First-principles data

Crystal; Symmetry; Method; Net moment [μB per atom]
WMoSe2S2; P-6m2; r2SCAN+D4; 0.00